First-principles data

- pair of neutral N and Hg atoms in vacuum, CM-frame energies, classical scattering off the repulsive wall of the lowest electronic state found: scalar-relativistic MP2 (remark: not checked against measurements) momentum-transfer cross section (at 100 eV) 2.98 Å², momentum-transfer cross section (at 300 eV) 1.80 Å², momentum-transfer cross section (at 1000 eV) 0.927 Å², momentum-transfer cross section (at 3000 eV) 0.440 Å²